Computed values

ZrCu2Sn [P63/mmc, No. 194], neutral point defect v_Sn, supercell of 32 atoms
functional: r2SCAN meta-GGA
mean outward shift of the defect site's first shell of neighbours: -0.260 Å
largest shift of a host atom: 0.268 Å

LiScC2O6 [R-3], neutral C vacancy, 30-atom cell
functional: HSE06 hybrid DFT
mean outward shift of the defect site's first shell of neighbours: -0.172 Å
largest shift of a host atom: 0.862 Å

Cd5ZnS4Te2 [P3m1, No. 156], neutral point defect v_Cd (site 2 of 5), supercell of 36 atoms
functional: r2SCAN meta-GGA
mean outward shift of the defect site's first shell of neighbours: -0.320 Å
largest shift of a host atom: 0.370 Å

Zr3TiMo2N6 [P-1, No. 2], neutral point defect v_N (next to 1 Mo, 2 Ti and 3 Zr), supercell of 36 atoms
functional: r2SCAN meta-GGA
mean outward shift of the defect site's first shell of neighbours: 0.027 Å
largest shift of a host atom: 0.140 Å